{"compound": "V2AlC", "space_group": "P63/mmc", "system": "Mo on V's site", "method": "DFT (r2SCAN)", "local magnetic moment on Mo [μB]": 0, "relaxation volume [Å³]": 3.2, "minimum Mo-C distance [Å]": 2.08}